transition-state theory on rev-vdW-DF2//r²SCAN+rVV10 gives the reaction Mo(PhEt)2 → Mo(PhEt)* + PhEt* (Mo(PhEt)2 = bis(ethylbenzene)molybdenum) at a full inhibitor layer of acetylacetone (enol) (bound by Hacac → C5H7O2* + ½ H2; 3.3 per nm²), less one molecule per cell, on bare Mo(110) slab (lateral cell area 1.54 nm², under 10 Pa of gas) (remark: not checked against measurements; from a constrained structure, not a true saddle; the top may be a constrained point on the way into the layer; with estimated vibrations) a log10 of the rate constant of the reaction from the adsorbed state in s⁻¹ (250 °C) of -14.5.
transition-state theory on r²SCAN+rVV10 predicts that the reaction [C2F3O2]* + Mo(CO)6 → [C2F3O2]Mo(CO)5* + CO at a full inhibitor layer of CF3COOH (bound by CF3COOH → C2O2F3* + ½ H2; 5.6 per nm²), less one molecule per cell, on TiN(100) (clean surface) (lateral cell area 1.78 nm², under 10 Pa of gas) (remark: not checked against measurements; from a constrained structure, not a true saddle; with estimated vibrations) has a log10 of the prefactor of the reaction from the adsorbed state in s⁻¹ (250 °C) of 10.6 and a log10 of the rate constant of the reaction from the adsorbed state in s⁻¹ (250 °C) of -34.6.